Computed values

According to r2SCAN, orthorhombic vanadium cobalt aluminum boride (VCoAlB₆) (Pbam) has a G-modulus of 102 GPa and a Young's modulus of elasticity of 259 GPa.
At the r2SCAN level, monoclinic AlSb₇O₁₉ (C2) shows a G-modulus of 90 GPa and a Young's modulus of elasticity of 229 GPa.